First-principles data

Au8InSn2 (C2/m, #12), (001) plane strained biaxially by -1.5% by HSE06 => D(E) averaged from about 0.4 eV below to about 0.4 eV above EF 0.278 states/eV per atom